Simulation summary

hybrid DFT (HSE06) run on ScSi2 (space group Cmcm) finished: average DOS within approximately ±0.2 eV of the Fermi level = 0.302 states/eV per atom
r2SCAN+rVV10 run on RbCsH4N2 (space group Pm, #6) finished: mean atomic volume = 15.9 Å³ per atom
hybrid DFT (HSE06) run on ZrNi2Si2 (space group I4/mmm), -1.5% biaxial strain in the (110) plane finished: average DOS within approximately ±0.2 eV of the Fermi level = 0.351 states/eV per atom, elastic strain energy = 6.089 meV/atom, average of the two in-plane principal stresses (tension taken as positive) = -4.898 GPa
PET-OMAD-S (machine-learned potential) run on V5ZrN6 (space group P-3m1, #164) finished: C44 = 174.1 GPa, isotropic Poisson ratio (VRH) = 0.316, longitudinal sound speed in the polycrystalline material = 8.277 km s⁻¹, polycrystalline shear wave velocity = 4.290 km s⁻¹, Debye temperature ΘD from the average sound velocity = 688.1 K
DFT (r2SCAN) run on AlAgSe2 (space group P-4m2, #115), +1.5% biaxial strain in the (001) plane finished: elastic strain energy = 2.200 meV/atom, average of the two in-plane principal stresses (tension taken as positive) = 0.965 GPa
DFT-PBEsol run on Tl2PdCl6 (space group Fm-3m, #225) (remark: doubtful) finished: mean clamped-ion dielectric constant = 5.125, mean long-wavelength refractive index = 2.264
rVV10 run on HfSSe (space group C2/m, #12) (remark: without LO-TO splitting) finished: top zone-centre optical mode = 299 cm-1
DFT (r2SCAN) run on CdSc2In (space group C2/m) finished: average DOS within approximately ±0.4 eV of the Fermi level = 0.715 states/eV per atom, highest Gamma-point phonon wavenumber of the calculated cell = 241.3 cm-1
r2SCAN+SOC run on PbSnZn2Sb4 (space group I-4, #82), at 6 GPa finished: calculated VBM–CBM gap = 0.00 eV
PET-OMAD-S (machine-learned potential) run on A15 V3Ge (space group Pm-3n), -1.5% uniaxial strain along [001] (remark: without LO-TO splitting) finished: top zone-centre optical mode = 280 cm-1
hybrid DFT (HSE06) run on Sn3Si6C (space group Imm2, #44) finished: average DOS within approximately ±0.2 eV of the Fermi level = 0.093 states/eV per atom, polycrystalline shear modulus in the Voigt-Reuss-Hill approximation = 51.82 GPa, E_VRH = 128.9 GPa, isotropic Poisson ratio (VRH) = 0.244, Vickers hardness HV from an empirical formula = 7.824 GPa, longitudinal sound speed in the polycrystalline material = 6.098 km s⁻¹
TM run on Zn4Cd3Se7 (space group R3m, #160), -1% biaxial strain in the (0001) plane finished: calculated VBM–CBM gap = 0.88 eV